AuHf2Pt3Zr2 (I4mm); r2SCAN; aggregate shear-wave velocity V_S: 1.978 km/s; Θ_D (elastic): 246.9 K